First-principles data

GAM gives Ba$_{2}$ZnO$_{2}$ClBr [I4mm] a volume of 23 Å³ per atom.

HSE06 hybrid DFT predicts that Y2AgAuTe [P-6m2] (at 3 GPa) has a density of states within about 0.2 eV of the Fermi level of 0.761 states/eV per atom.

DFT (PBEsol) gives Rb3LaCl6 [R-3] (remark: without LO-TO splitting) a highest zone-center phonon of 248 cm⁻¹.

mBEEF predicts that Ba$_{3}$NbSn$_{2}$O$_{9}$ [P$\bar{3}$m1] has a density of states within about 0.4 eV of the Fermi level of 0.231 states/eV per atom.

DFT (PBEsol) predicts that ordered Ba$_{0.5}$Sr$_{0.5}$PtAs [P$\bar{3}$m1] has an elastic constant C33 of 91.87 GPa, an elastic constant C44 of 28.92 GPa, a Drude plasma energy (mean over directions) of 4.521 eV, a Drude plasma energy (in the basal plane) of 5.436 eV, a Drude plasma energy (along c) of 1.494 eV and a resistivity times mean free path, ρλ (mean over directions) of 14.35 10⁻¹⁶ Ω m².

SOGGA gives ordered Cd$_{0.25}$Hg$_{0.25}$Zn$_{0.5}$S [P$\bar{4}$2m] a formation energy of -0.6 eV per atom.

DFT (PBEsol) predicts that LiCa2AgBr6 [R3] has a volume of 28 Å³ per atom.

DFT-LDA predicts that MgHg3Se2Te2 [Cmm2] (remark: without LO-TO splitting) has a highest zone-center phonon of 319 cm⁻¹.

r2SCAN meta-GGA gives BaFe$_{2}$C$_{2}$ [I4/mmm] (+3% (001) biaxial strain) (remark: without LO-TO splitting) a highest zone-center phonon of 572 cm⁻¹.

r2SCAN meta-GGA gives ordered Ge$_{0.5}$Si$_{0.5}$O$_{2}$ [Cmmm] (-2% (001) biaxial strain) a calculated band gap of 4.3 eV.

HSE12s predicts that Heusler TaRu$_{2}$Al (remark: doubtful) has a calculated band gap of 0.5 eV.

vdW-DF3-opt2 gives ScLa$_{2}$ [I4/mmm] a volume of 32 Å³ per atom.

DFT (PBEsol) predicts that HfCuSiP [P4/nmm] has a density of states within about 0.2 eV of the Fermi level of 0.164 states/eV per atom, a shear modulus (Hill average) of 99.68 GPa, a Young's modulus (Hill average) of 246.7 GPa, an elastic constant C11 of 296.4 GPa, an elastic constant C12 of 102.7 GPa and an elastic constant C13 of 97.78 GPa.

optB88-vdW predicts that SrTe [P6$_{3}$/mmc] has a volume of 38 Å³ per atom.

DFT (PBEsol) predicts that HfZrTa2Ge2 [I4mm] has an elastic constant C33 of 329.1 GPa, an elastic constant C44 of 80.43 GPa and a Poisson's ratio (Hill average) of 0.317.

BLYP gives CoCu$_{2}$In$_{2}$ [P3m1] (under 4 GPa pressure) a density of states within about 0.2 eV of the Fermi level of 0.769 states/eV per atom.

r2SCAN meta-GGA gives Hf$_{4}$Al$_{3}$ [P6/mmm] a volume of 19 Å³ per atom.

HSE06 hybrid DFT gives Pt2AgZn [Pmm2] (remark: doubtful: it includes the strain energy of another functional's geometry) a formation energy of -0.3 eV per atom.

r2SCAN meta-GGA predicts that Pd$_{2}$PtAu [P4/mmm] has a lowest optical phonon at the zone centre (negative if imaginary) of 69.46 cm⁻¹.

vdW-DF2 gives SnSc$_{4}$Te$_{7}$ [P$\bar{3}$m1] a calculated band gap of 0.6 eV.

HSE03 predicts that FrPtF$_{6}$ [R$\bar{3}$m] (-1% (0001) biaxial strain) (remark: doubtful: the cell isn't fully relaxed) has a calculated band gap of 0.0 eV.

DFT (PBEsol) gives ScRuNiZn [Pmmm] a bulk modulus of 161 GPa.

mBEEF predicts that Nb5Ru [P4/mmm] (-0.8% uniaxial strain along [100]) has a density of states within about 0.2 eV of the Fermi level of 0.745 states/eV per atom, an energy relative to the unstrained cell of 0.792 meV/atom and a uniaxial stress, positive in tension of -1.559 GPa.

r2SCAN meta-GGA predicts that PtSi$_{2}$ [Fm$\bar{3}$m] has a lattice constant a of 5.764 Å, a density of 8.716 g/cm³, a mean distance to the nearest neighbour of 2.496 Å and a mean distance from Pt to its 8 nearest neighbours of 2.496 Å.